{"formula": "amorphous Sr0.8Si0.2O1.2/4H-SiC heterojunction", "xc": "r2SCAN", "remark": "a learned potential made the glass", "density of the dielectric [g/cc]": 4.058, "ε_inf (insulator)": 2.974}
{"formula": "Sr2RhAu", "sg": "Amm2", "case": "197Au Mössbauer spectrum", "xc": "r2SCAN", "Mössbauer quadrupole splitting of gold [mm/s]": 2.96, "zz component of the Au electric-field-gradient tensor in its principal axis system [×10²¹ V/m²]": 25.5, "Au quadrupolar asymmetry parameter ηQ": 0.78}
{"formula": "t-zirconium dioxide", "case": "V_{Zr} center, in the growth that favours it most", "xc": "r2SCAN with HSE06 band edges", "defect formation energy at mid-gap [eV]": 2.24}
{"formula": "K2IrH2F8", "sg": "P21/c", "case": "193Ir Mössbauer spectrum", "xc": "r2SCAN", "Mössbauer quadrupole splitting of iridium [mm/s]": -4.88, "zz component of the Ir electric-field-gradient tensor in its principal axis system [×10²¹ V/m²]": -31.6, "Ir quadrupolar asymmetry parameter ηQ": 0.07}
{"formula": "CaIr3Sn2", "sg": "P6/mmm", "case": "193Ir Mössbauer spectrum", "xc": "r2SCAN", "Mössbauer quadrupole splitting of iridium [mm/s]": 1.44, "zz component of the Ir electric-field-gradient tensor in its principal axis system [×10²¹ V/m²]": 9.32, "Ir quadrupolar asymmetry parameter ηQ": 0.18}
{"formula": "Sb3Se7 glass", "xc": "r2SCAN+rVV10", "volumetric mass density [g/cc]": 4.871, "mean coordination": 2.375, "average nearest-neighbor bond length [angstrom]": 2.571}
{"formula": "CrAg3Au12", "sg": "#123", "xc": "r2SCAN + SOC", "orbital magnetic moment of chromium with spins along c [Bohr magnetons]": -0.029, "μ_orb of Cr (spins ∥ a) [Bohr magnetons]": -0.029}
{"formula": "Y3Au2In3", "sg": "P-62m", "case": "197Au Mössbauer spectrum", "xc": "r2SCAN", "Mössbauer quadrupole splitting of gold [mm/s]": 0.96, "zz component of the Au electric-field-gradient tensor in its principal axis system [×10²¹ V/m²]": 9.02, "Au quadrupolar asymmetry parameter ηQ": 0.00}
{"formula": "I-42m Cu2ZnSiTe4(001) on Fm-3m PbSe(100)", "xc": "r2SCAN+rVV10 with HSE06 band edges", "remark": "this method missed its lab check", "VBM of the film relative to the substrate [eV]": 0.16, "CBM of the film relative to the substrate [eV]": 0.89}
{"formula": "non-crystalline Fe-P (18 at.% P, balance Fe)", "xc": "r2SCAN", "remark": "a learned potential made the glass", "Young's modulus of elasticity [GPa]": 125.450}
{"formula": "Y3Ir2Al9", "sg": "#71", "xc": "r2SCAN", "zz component of the Ir electric-field-gradient tensor in its principal axis system [×10²¹ V/m²]": 15.5, "Ir quadrupolar asymmetry parameter ηQ": 0.97, "modulus of the iridium nuclear quadrupole coupling e²Qq/h [MHz]": 306, "position of the highest-frequency peak in the iridium NQR spectrum [MHz]": 176}
{"formula": "Ba2TiSi2O8", "sg": "#100", "case": "neutral V_{Si} center, Si-rich", "xc": "r2SCAN", "formation enthalpy [eV]": 12.05}